MgZnO2, Pmc2₁ phase, with 12.5% of Zn replaced by Sb (2.6 × 10^21 cm^-3), chemically ordered alloy, supercell of neutral dopants, lattice constants from undoped r2SCAN, m dopant site, SOC not included by HSE06 on r²SCAN geometries (remark: not checked against measurements; the host is distorted throughout the cell; another form is close in energy, and other methods may prefer it) -> calculated mean energy of the minority-spin in-gap impurity band above the valence band maximum 1.67 eV, calculated bottom of the dopant-induced minority-spin band in the bandgap, referenced to the top of the valence band 1.33 eV, calculated in-gap impurity band (IB) upper edge for minority spin (VBM = 0) 1.76 eV, fractional occupancy of the in-gap impurity band in the minority-spin channel 100 %, projection of the spin-down (minority) in-gap impurity band onto the Sb atom 29 %, combined contribution of the sites adjacent to the Sb dopant to the spin-minority defect band in the gap 59 %
hexagonal 2H-MoTe2 (P63/mmc) with Mo sites 4.17% occupied by Sn (5.4×10²⁰ dopants/cm³), bulk layered material, ordered neutral dopants, lattice constants fixed at pristine r2SCAN+rVV10 values, SOC neglected by TASK on r²SCAN+rVV10 geometries (remark: not checked against measurements; the valence band edge is ill-defined) -> calculated mean energy of the minority-spin in-gap impurity band above the valence band maximum 0.43 eV, calculated bottom of the dopant-induced minority-spin band in the bandgap, referenced to the top of the valence band -0.08 eV, calculated in-gap impurity band (IB) upper edge for minority spin (VBM = 0) 0.57 eV, fractional occupancy of the in-gap impurity band in the minority-spin channel 33 %, projection of the spin-down (minority) in-gap impurity band onto the Sn atom 2 %, combined contribution of the sites adjacent to the Sn dopant to the spin-minority defect band in the gap 5 %
Si-doped cubic BN (F-43m) with 6.25% of the N sites substituted (5.3×10²¹ cm⁻³), ordered doping, neutral -43m-symmetry centers, lattice parameters constrained to undoped r2SCAN values, excluding spin-orbit coupling by LAK on r²SCAN geometries (remark: not checked against measurements; another form is close in energy, and other methods may prefer it; its carriers are neither clearly free nor bound; the valence band edge is ill-defined) -> calculated mean energy of the minority-spin in-gap impurity band above the valence band maximum 1.78 eV, calculated bottom of the dopant-induced minority-spin band in the bandgap, referenced to the top of the valence band 1.38 eV, calculated in-gap impurity band (IB) upper edge for minority spin (VBM = 0) 2.32 eV, fractional occupancy of the in-gap impurity band in the minority-spin channel 67 %, projection of the spin-down (minority) in-gap impurity band onto the Si atom 27 %, combined contribution of the sites adjacent to the Si dopant to the spin-minority defect band in the gap 33 %
4H-SiC (P63mc) with Zn on 2.78% of the Si sites (1.3×10²¹ cm⁻³), periodic array of neutral dopants, site beside 4 C (hexagonal), at the undoped r2SCAN lattice, site symmetry 3m, no spin-orbit coupling by TASK on r²SCAN geometries (remark: not checked against measurements; another form is close in energy, and other methods may prefer it; its carriers are neither clearly free nor bound; the valence band edge is ill-defined) -> calculated mean energy of the minority-spin in-gap impurity band above the valence band maximum 0.44 eV, calculated bottom of the dopant-induced minority-spin band in the bandgap, referenced to the top of the valence band 0.22 eV, calculated in-gap impurity band (IB) upper edge for minority spin (VBM = 0) 0.74 eV, fractional occupancy of the in-gap impurity band in the minority-spin channel 6 %, projection of the spin-down (minority) in-gap impurity band onto the Zn atom 17 %, combined contribution of the sites adjacent to the Zn dopant to the spin-minority defect band in the gap 39 %
MgZnO2, Pmc2₁ phase, with 12.5% of Mg replaced by Mo (2.6 × 10^21 cm^-3), ordered alloy, periodic array of neutral dopants, at the undoped r2SCAN lattice, site symmetry 1, no spin-orbit coupling by r²SCAN (remark: not checked against measurements; the host is distorted throughout the cell; another form is close in energy, and other methods may prefer it) -> calculated mean energy of the minority-spin in-gap impurity band above the valence band maximum 2.33 eV, calculated bottom of the dopant-induced minority-spin band in the bandgap, referenced to the top of the valence band 1.86 eV, calculated in-gap impurity band (IB) upper edge for minority spin (VBM = 0) 2.49 eV, fractional occupancy of the in-gap impurity band in the minority-spin channel 100 %, projection of the spin-down (minority) in-gap impurity band onto the Mo atom 26 %, combined contribution of the sites adjacent to the Mo dopant to the spin-minority defect band in the gap 16 %
F-43m InP host with carbon incorporated at 1.56% of the indium lattice positions (3.1×10²⁰ cm⁻³), dopants neutral and periodically arranged, cell fixed at undoped r2SCAN+rVV10, Wyckoff site symmetry 3m, no SOC by LAK on r²SCAN geometries (remark: not checked against measurements; another form is close in energy, and other methods may prefer it) -> calculated mean energy of the minority-spin in-gap impurity band above the valence band maximum 1.39 eV, calculated bottom of the dopant-induced minority-spin band in the bandgap, referenced to the top of the valence band 1.27 eV, calculated in-gap impurity band (IB) upper edge for minority spin (VBM = 0) 1.44 eV, fractional occupancy of the in-gap impurity band in the minority-spin channel 0.0 %, projection of the spin-down (minority) in-gap impurity band onto the C atom 28 %, combined contribution of the sites adjacent to the C dopant to the spin-minority defect band in the gap 15 %
F-43m SiGe host with magnesium incorporated at 3.12% of the silicon lattice positions (7.3×10²⁰ cm⁻³), ordered alloy, periodic dopants in charge state q = 0, undoped lattice parameters from r2SCAN, w/o SOC by LAK on r²SCAN geometries (remark: not checked against measurements; its carriers are neither clearly free nor bound; the valence band edge is ill-defined) -> calculated mean energy of the minority-spin in-gap impurity band above the valence band maximum 0.18 eV, calculated bottom of the dopant-induced minority-spin band in the bandgap, referenced to the top of the valence band 0.06 eV, calculated in-gap impurity band (IB) upper edge for minority spin (VBM = 0) 0.40 eV, fractional occupancy of the in-gap impurity band in the minority-spin channel 14 %, projection of the spin-down (minority) in-gap impurity band onto the Mg atom 4 %, combined contribution of the sites adjacent to the Mg dopant to the spin-minority defect band in the gap 37 %
MgZnO2, Pmc2₁ phase, with 12.5% of Zn replaced by W (2.6 × 10^21 cm^-3), chemically ordered alloy, supercell of neutral dopants, lattice constants from undoped r2SCAN, m dopant site, SOC not included by r²SCAN (remark: not checked against measurements; the host is distorted throughout the cell; another form is close in energy, and other methods may prefer it; the valence band edge is ill-defined) -> calculated mean energy of the minority-spin in-gap impurity band above the valence band maximum 1.67 eV, calculated bottom of the dopant-induced minority-spin band in the bandgap, referenced to the top of the valence band 1.14 eV, calculated in-gap impurity band (IB) upper edge for minority spin (VBM = 0) 1.86 eV, fractional occupancy of the in-gap impurity band in the minority-spin channel 100 %, projection of the spin-down (minority) in-gap impurity band onto the W atom 2 %, combined contribution of the sites adjacent to the W dopant to the spin-minority defect band in the gap 2 %